crystal	space group	system	functional	remark	result
Ga1 N1 O2 Zn2	Cmc2_1	-	GGA-PBEsol	without LO-TO splitting	highest-frequency Γ mode without LO–TO splitting 702 cm⁻¹
K1 Na1 O4 Zn3	Cm	neutral O monovacancy (V_O) (next to 1 Na and 3 Zn), simulation box of 27 atoms	GGA-PBEsol	-	computed max. energy gap near E_F 1.817 eV; computed occupied-unoccupied gap 1.817 eV